First-principles data

- In3Sr (0001) (space group P63/mmc, #194), thickness t = 7.5 Å: PET-OMAD-S (machine-learned potential) surface energy 0.54 J/m²
- HfTa2C3 (001) (space group I4/mmm, #139), thickness t = 6.7 Å: MACE-MPA-0 (machine-learned potential) surface energy 2.14 J/m²
- CaSc2ZrO6 (010) (space group P21/c, #14), thickness t = 7.7 Å: DFT-PBE (remark: doubtful: it includes the strain energy of another functional's geometry) surface energy 0.69 J/m²
- KTlI2 (110) (space group P4/mmm, #123), thickness t = 15.3 Å: PET-OMat-S (machine-learned potential) surface energy 0.09 J/m²